Calculated properties

| compound | space group | method | B<sub>0</sub> [GPa] |
|---|---|---|---|
| Zn2GaAl3O8 | R-3m | SevenNet-0 (machine-learned potential) | 182 |
| PaPt<sub>3</sub> | P6<sub>3</sub>/mmc | MACE-MPA-0 (machine-learned potential) | 215 |
| InGa<sub>3</sub>P<sub>2</sub>Sb<sub>2</sub> | Fmm2 | PBEsol | 61 |
| Zr<sub>4</sub>CoAu | I422 | EAM (force field) | 118 |
| Ca<sub>9</sub>Sn<sub>2</sub>GeO<sub>3</sub> | P-3m1 | SevenNet-l3i5 (machine-learned potential) | 58 |
| Zn<sub>4</sub>Hg<sub>5</sub>S<sub>3</sub>Te<sub>6</sub> | P1 | Stillinger-Weber (force field) | 59 |
| BST 50/50 | Fm-3m | r2SCAN | 185 |
| Th<sub>4</sub>As<sub>3</sub>PTe<sub>4</sub> | I-42m | r2SCAN | 78 |
| Ti<sub>2</sub>PtPdSi<sub>2</sub> | Pmn2<sub>1</sub> | PBE | 178 |
| CoNi<sub>3</sub>B<sub>2</sub> | Fmm2 | PET-OMat-S (machine-learned potential) | 257 |
| Ta2NbWCo12 | I4/mmm | MACE-MPA-0 (machine-learned potential) | 239 |
| GaScAl2O6 | P21/c | PBE | 166 |